compound; case; method; remark; result
solid Ti(C13H28N3)(C5H5)2 (C13H28N3 has SMILES CC(C)N=C([N-]C(C)C)N(C(C)C)C(C)C); molecular crystal, space group P21/c, 4 formula units per primitive cell; rev-vdW-DF2; -; "Ti-N bond length (avg.) 2.179 Å; Ti-C bond length (avg.) 2.397 Å; shortest intermolecular d(C···H) 2.65 Å; shortest intermolecular H···H distance 2.14 Å; shortest intermolecular C···C distance 3.56 Å"
conversion of Ru(CH3CH(CH2)CH3)Cl(CO)3* to RuCl(CO)3* plus CH3CH(CH2)CH3* on the RuAl(100) slab terminated by aluminum; -; r2SCAN+rVV10//rev-vdW-DF2; the same calculation in rev-vdW-DF2 missed its lab check; forward activation barrier from the adsorbed reactant 0.55 eV
an isolated pair of neutral In and Tl atoms; lowest electronic state found, spin-unrestricted; scalar-relativistic r2SCAN; -; N↑ − N↓ at 2.6 Å separation 2
clean TiN(100); "reaction Mo(PhEt)2 → Mo(PhEt)* + PhEt* (Mo(PhEt)2 = bis(ethylbenzene)molybdenum) at a full inhibitor layer of ethanol (bound by EtOH → C2H5O* + ½ H2; 6.7 per nm²), 1.78 nm² cell, gas at 10 Pa"; transition-state theory on optB88-vdW//r2SCAN+rVV10; "not checked against measurements; a structure isn't fully relaxed; a surface atom is drawn up, over an unknown barrier; from a constrained structure, not a true saddle; its electronic state is in doubt; with estimated vibrations"; log10 of the surface reaction rate constant relative to the adsorbed state, k in s⁻¹, T = 250 °C -66.1
a-SiO2 (4.1 OH/nm²); "reaction O-H* + Ru(EtCp)2 → O-Ru(EtCp)* + EtCpH (Ru(EtCp)2 = bis(ethylcyclopentadienyl)ruthenium) at a full inhibitor layer of pivalic acid (bound by tBuCOOH + OH* → C5H9O2* + H2O; 2.8 per nm²), 1.45 nm² cell"; HSE06-D3(BJ)//r2SCAN+rVV10; "not checked against measurements; one patch of a glass that a learned potential made; the slab has a lower form"; "ETS relative to the separated reactants 2.90 eV; activation barrier relative to the adsorbed state 3.55 eV; ΔE_rxn (separated reactants → adsorbed products) 2.20 eV; ΔE_rxn (separated reactants → separated products) 2.07 eV"
S in fcc Ir at the Σ = 11 symmetric tilt boundary, GB plane (113), rotation axis [1-10]; one solute atom per 0.86 nm²; DFT (r2SCAN); only its sign was checked against measurements; "Rice-Wang change in work of separation per solute atom, solute left in its as-cleaved position (negative if embrittling) -4.07 eV; work of separation with solute minus that without, per area (solute not moved to another surface site after cleavage) -0.76 J/m2"
an extra Ga atom in amorphous Si2N2O; charge 0, mean over cells' lowest sites; PBEsol on r2SCAN geometries; "not checked against measurements; a learned potential made the glass; the guest binds to a flaw of the glass in some cells; an electronic state is unsure"; "dissolution energy relative to bulk Ga 1.48 eV; E_sol (ref. free Ga atom) -1.59 eV"
tetragonal P42/nmc Hf0.5Zr0.5O2 with Y substituting 12.5% of the cation sites and charge-compensating vacancies on 3.12% of the O sites; clamped to the polar phase's (111) plane at +2% biaxial strain, in its own lowest orientation, one quasi-random Hf14Zr14Y4O62 cell; r2SCAN+rVV10; "this method missed its lab check; the tetragonal cell is distorted, and is tetragonal only on average"; "one third of the trace of the static dielectric tensor at fixed strain 29.2; strain-clamped static relative permittivity normal to the film, c axis at about 55° to the normal 23.4; smallest principal value of εr^S (static) 21.8; intermediate principal value of the clamped static dielectric tensor 27.6; highest principal static k value at fixed strain 38.1"